NiFe (space group R-3m), (11-20) surface, 7.4 Å film; PBEsol; net magnetic moment 1.7 μB per atom
(1 0 0)-oriented RhCo surface (space group Pmmn), 5.2 Å film; optB88-vdW; net magnetic moment 1.2 μB per atom
(1 0 0)-oriented BaCuCoAs₂ surface (space group I-4m2), 4.1 Å film; PW91; net magnetic moment 0.0 μB per atom
(1 0 0)-oriented FeNi₆ surface (space group C2/m), 4.1 Å film; PBEsol; net magnetic moment 1.0 μB per atom
Li2CuO2 (space group Immm), (010) surface, 7.4 Å film; PBE (remark: doubtful); net magnetic moment 0.2 μB per atom
CoPd (space group R-3m), (11-20) surface, 9.4 Å film; optB86b-vdW; net magnetic moment 1.1 μB per atom
(1 0 0)-oriented Pd₂Ni₃ surface (space group C2/m), 3.7 Å film; r2SCAN; net magnetic moment 0.7 μB per atom
YNi₂Pt₃ (space group Cmmm); PBE; net magnetic moment 0.0 μB per atom
(0 1 0)-oriented NbMnB₂ surface (space group Amm2), 9.6 Å film; PBE; net magnetic moment 0.5 μB per atom
(11-20)-oriented CoNiCu surface (space group P3m1), 4.9 Å film; RPBE; net magnetic moment 0.8 μB per atom
(0 0 1)-oriented Co₃Cu₂ surface (space group C2/m), 11.8 Å film; PBEsol; net magnetic moment 1.0 μB per atom
Fe2AsCl (space group P4mm), sheet, 3 layers; LDA; net magnetic moment 1.2 μB per atom
BiVSe₄ (space group P2/m), two-dimensional crystal, 1 layer; LDA (remark: doubtful: the cell's symmetry or starting geometry may have kept it from a lower structure); net magnetic moment 0.0 μB per atom
hcp Ni; PBEsol; net magnetic moment 0.6 μB per atom [measured: Ni (Fm-3m): saturation moment per atom 0.6 μB (bulk)]
MnBi₂Se₂Te₂ (space group R-3m), two-dimensional crystal, 2 layers; PBE+D3(BJ); net magnetic moment 0.7 μB per atom
(11-20)-oriented MnSiSb₂ surface (space group P3m1), 8.1 Å film; LDA; net magnetic moment 0.8 μB per atom
(0 1 0)-oriented CoFe surface (space group Cmmm), 15.9 Å film; PBEsol; net magnetic moment 2.2 μB per atom
(1 0 0)-oriented Co₃Pd surface (space group Imm2), 3.9 Å film; PBEsol; net magnetic moment 1.5 μB per atom
PtCoCu₄Ni₂ (space group P4/mmm); revPBE; net magnetic moment 0.3 μB per atom
PdNi3 (space group Pmmm), (110) surface, 8.3 Å film; LDA; net magnetic moment 0.6 μB per atom
(10-10)-oriented L11 CoPt surface, 6.2 Å film; PBEsol; net magnetic moment 1.2 μB per atom
(1 0 0)-oriented Fe₃Co₂Ni surface (space group Cmmm), 5.8 Å film; PBE; net magnetic moment 2.1 μB per atom
BeFeCo₂ (space group Fm-3m); r2SCAN; net magnetic moment 1.2 μB per atom
Fe₃Co₂ (space group R-3m); LDA; net magnetic moment 2.1 μB per atom